Computed values

Calculations on BiPd6Ta [P4/mmm, #123] with HSE12s yield a density of states within about 0.4 eV of the Fermi energy of 0.438 states/eV per atom.